First-principles data

- Ge3Si3C2 (Pmm2): TASK median of the energy distribution of optical transitions 5.178 eV
- ZrSe3 (P2_1/m, #11), under biaxial strain of +3% in the (001) plane: rev-vdW-DF2 median of the energy distribution of optical transitions 3.626 eV, E_strain 14.75 meV atom⁻¹, half-trace of the in-plane stress tensor (compression negative) 3.177 GPa
- Fr2NaLiSe2 (P-4m2, #115), uniaxially strained by -1.5% along [100]: r²SCAN median of the energy distribution of optical transitions 5.976 eV, E_strain 0.652 meV atom⁻¹, stress along the uniaxial loading direction (positive for tension) -0.440 GPa
- chalcopyrite AgGaSe2, +2.25% [001]/[110] shear strain: r²SCAN median of the energy distribution of optical transitions 4.833 eV, E_strain 0.843 meV atom⁻¹, shear stress τ 0.476 GPa
- K2Ti2O5 (C2/m, #12): PBEsol median of the energy distribution of optical transitions 7.411 eV
- Ti2PtNiSi2 (R3m, #160), +2.4% strain along [11-20], no Poisson relaxation: PBEsol median of the energy distribution of optical transitions 2.603 eV, E_strain 7.287 meV atom⁻¹, stress along the uniaxial loading direction (positive for tension) 6.550 GPa
- Fr2PtF6 (Fm-3m, #225), in the Fr2NiF6 lattice: PBEsol median of the energy distribution of optical transitions 11.34 eV
- YScO3 (Pnma), -3% uniaxial strain along [001], other dimensions held: r²SCAN median of the energy distribution of optical transitions 9.112 eV, E_strain 11.12 meV atom⁻¹, stress along the uniaxial loading direction (positive for tension) -9.220 GPa
- γ-Si3N4 (Fd-3m), +3% biaxial strain in the (111) plane, other dimensions held: TM median of the energy distribution of optical transitions 9.592 eV, E_strain 36.20 meV atom⁻¹, half-trace of the in-plane stress tensor (compression negative) 22.28 GPa
- KAlSe2 (I4/mcm), +2.4% biaxial strain in the (001) plane, other dimensions held: PBEsol median of the energy distribution of optical transitions 5.797 eV, E_strain 4.824 meV atom⁻¹, half-trace of the in-plane stress tensor (compression negative) 1.232 GPa
- GaAl4N2P3 (I-4m2, #119): r²SCAN+D4 median of the energy distribution of optical transitions 5.634 eV
- BaZrSnO5 (C2/c, #15): r²SCAN median of the energy distribution of optical transitions 8.907 eV
- SiC2N4 (Pn-3m, #224), under biaxial strain of +3.6% in the (111) plane, other dimensions fixed: DD-PBE0 median of the energy distribution of optical transitions 9.647 eV
- Cs5AuO2Te (P4/mmm, #123), uniaxially strained by -1.5% along [001]: revTPSS median of the energy distribution of optical transitions 5.709 eV
- Ga2PN (Amm2, #38): r²SCAN median of the energy distribution of optical transitions 4.340 eV
- Pb6S2SeTe3 (C2/m), +1.5% biaxial strain in the (001) plane: LAK median of the energy distribution of optical transitions 2.770 eV, E_strain 2.968 meV atom⁻¹, half-trace of the in-plane stress tensor (compression negative) 0.972 GPa
- Ti4Rh4Bi3As (P-43m, #215): SOGGA median of the energy distribution of optical transitions 2.543 eV
- FrKGaAgCl6 (F-43m, #216): r²SCAN median of the energy distribution of optical transitions 9.291 eV
- Pb3SnSe3Te (Amm2, #38), under biaxial strain of -3% in the (001) plane: TASK median of the energy distribution of optical transitions 3.094 eV
- SnZrTi2O8 (P422): PBEsol median of the energy distribution of optical transitions 6.189 eV
- YbI2 (Pnnm, #58): r²SCAN median of the energy distribution of optical transitions 7.333 eV
- double perovskite Sr2AlTaO6 (Fm-3m, #225), under biaxial strain of +1% in the (110) plane: r²SCAN median of the energy distribution of optical transitions 9.613 eV, E_strain 2.646 meV atom⁻¹, half-trace of the in-plane stress tensor (compression negative) 3.824 GPa
- Mg2InSbO6 (R3, #146), +2% strain along [0001], no Poisson relaxation: r²SCAN median of the energy distribution of optical transitions 9.623 eV, E_strain 3.398 meV atom⁻¹, stress along the uniaxial loading direction (positive for tension) 5.313 GPa
- SiO2 (P6322), -2.4% uniaxial strain along [11-20], other dimensions held: r²SCAN median of the energy distribution of optical transitions 14.32 eV